DFT results

| Compound | System | Theory | Remark | Result |
|---|---|---|---|---|
| aqueous cleavage of the Ge-O bond of GeH(GeH3)2-OH (a cluster model of germanium) by HF with H3O⁺ | extra explicit H2O: 3, etchant: 1 mol/L, preassociated, mechanism: associative | PBE0-D3(BJ)/SMD//B3LYP-D4 | this method missed its lab check; rough, as its top isn't a saddle | free energy of activation ΔG_act (25 °C, max. rise from reactants or any prior minimum) 17.8 kJ/mol; log10 of the Eyring rate constant per bond (s⁻¹) at 25 °C and 1 M preassociated etchant 9.7 |
| aqueous-phase reaction of F⁻ with Si(SiH3)(OH)F-SiH3 (Si cluster model) that breaks the Si-Si bond | 3 extra explicit H2O, [etchant] = 1 M, associative pathway | ωB97M-V/SMD//B3LYP-D4 | this method missed its lab check | free energy of activation ΔG_act (25 °C, max. rise from reactants or any prior minimum) 42.7 kJ/mol; decadic logarithm of the Eyring–Polanyi rate per bond in s⁻¹ at 25 °C with etchant at 1 mol dm⁻³ 5.3; log10 of the bimolecular Eyring rate constant per bond (L mol⁻¹ s⁻¹, 25 °C, dilute limit) 5.3 |